Simulation summary

Bi4Ti3O12 (I4/mmm), at 7.5 GPa | WC | calculated lowest direct band-gap energy E_dir 2.567 eV
AlCr2YO6 (R3) | PBEsol+DMFT | long-time d-shell moment in the paramagnet (maximum over sites) 2.912 μ_B | maximum equal-time d-shell moment 3.054 μ_B